Computed values

With r2SCAN, we obtain for the Be_Ga–S_As center in CuAu-I ordered In0.5Ga0.5As (In and Ga in alternate (001) planes (the real alloy is mostly random), charge 0, Cs symmetry, atom: the defect's S, with 1 Be, 1 Ga and 2 In as neighbours) a single-atom spring constant k_max along the stiffest direction with all other atoms clamped of 6.90 eV/Å², an on-site IFC (intermediate axis, other atoms fixed) of 6.00 eV/Å² and a smallest eigenvalue of the on-site force-constant matrix with all other atoms held fixed of 4.45 eV/Å².
Calculations on the elementary step SiH4* → SiH3* + H* on Si-covered Ru(10-15) with 5.9 preadsorbed Si atoms per nm² (1.35 nm² surface supercell) with optB88-vdW//rev-vdW-DF2 (remark: the same calculation in rev-vdW-DF2 missed its lab check on clean surfaces' barriers; no saddle was found on the path) yield a proposed-path E_max relative to infinitely separated product adsorbates of 0.98 eV and a peak energy of the proposed reaction pathway with respect to the gaseous reactant of -1.74 eV.
With r²SCAN ΔSCF on HSE06 geometries, we obtain for an O atom (bonded to 1 Ga at 1.84 Å, 1 Zn at 1.99 Å and 1 In at 2.15 Å; 2.0 Å from the defect's centre; 1.9 Å into the amorphous InGaZn4O7 from the interface) at a Zn vacancy with added H (charge -1; 1.4 Å into the amorphous InGaZn4O7 from the interface) in a stack of amorphous HfO2 on amorphous InGaZn4O7 (remark: atoms' shifts narrowly missed their lab check; one small model of the interface; includes a wider rearrangement of the stack; the passivant doesn't stay bonded at the defect) an O 1s CLS vs. the same atom with the defect absent of 0.23 eV.
With PBEsol, we obtain for the band of the Si-O stretch of O bonded to Mo and Si (mixed with the Mo-O stretch of O bonded to Mo and Si; one mode per cell) at the reacting site after the step O-MoOCl3* + NH3 → O-MoOCl2(NH2)* + HCl (earlier: MoOCl4 binds at O-H and loses Cl as HCl) on α-cristobalite SiO2(101) with 4.9 single silanols per nm² (1.6 nm² cell) (remark: not checked against measurements; the product may have lower forms) a surface-normal component of the infrared intensity per cell of 200 km/mol.
With G0W0@ωB97X-D3(BJ)//ωB97X-D3(BJ), we obtain for gaseous AlCl2(hfac) (name: dichloro(hexafluoroacetylacetonato)aluminium) (remark: not checked against measurements) a binding energy of the occupied level numbered 2 from the HOMO, degenerate sets counted once of 11.8 eV, a binding energy of the occupied level numbered 3 from the HOMO, degenerate sets counted once of 12.0 eV, a binding energy of the occupied level numbered 4 from the HOMO, degenerate sets counted once of 12.3 eV, a binding energy of the occupied level numbered 5 from the HOMO, degenerate sets counted once of 12.7 eV, a binding energy of the occupied level numbered 6 from the HOMO, degenerate sets counted once of 13.4 eV and a binding energy of the occupied level numbered 7 from the HOMO, degenerate sets counted once of 13.9 eV.
Calculations on the aqueous-phase oxidation of SiF2-Si at its Si-Si bond (edge site, H-passivated Si10 cluster, (100) model) by H2O2 with F⁻ (1 mol dm⁻³ preassociated etchant, 3 further water molecules treated explicitly, oxidation in more than one elementary step) with ωB97M-V/C-PCM//B3LYP-D4 (remark: this method missed its lab check) yield a Gibbs energy change ΔG for forming the prereaction complex from the separated reactants at 25 °C of 11.9 kJ mol⁻¹, a first transition-state free energy referenced to the reactants at infinite separation (silicon–fluorine bond formation, 25 °C) of 13.2 kJ mol⁻¹, a Gibbs energy of the addition intermediate at 25 °C measured from the isolated reactants of -13.3 kJ mol⁻¹, a Gibbs energy of the second transition state relative to the separated reactants (2 Si-O bonds form, Si-Si breaks, O-O breaks and 3 H transfers, 25 °C) of 48.4 kJ/mol and a Gibbs free energy change from the separated reactants to the product complex at 25 °C of -538.3 kJ mol⁻¹.
Calculations on the aqueous-phase oxidation of In(OH)2(H2O)-PH2 (a model cluster for InP) with H2O2 at the In-P bond (with 4 more explicit water molecules and 1 mol dm⁻³ etchant, oxidation in more than one step, not the most favourable route found) with LC-ωPBE-D3(BJ)/SMD//B3LYP-D4 (remark: this method missed its lab check; the metal has fewer neighbors than in many solids, so may react far more easily than its film; the metal may hold too few waters; ωB97M-V's barriers on metals are below measured ones) yield an overall free-energy barrier ΔG‡ (25 °C, largest climb from the reactants or any earlier minimum) of 139.2 kJ mol⁻¹.
Calculations on the B_Mg–Na_Mg center in rock-salt magnesium oxide (charge state +1, total spin 1/2, approximate point group C1) with PBEsol on HSE06 geometries yield a net spin magnetization summed over all B sites of 0.00 electrons, a net spin magnetization summed over all Mg sites of -0.01 electrons, a net spin magnetization summed over all Na sites of 0.00 electrons and a net spin magnetization summed over all O sites of 1.01 electrons.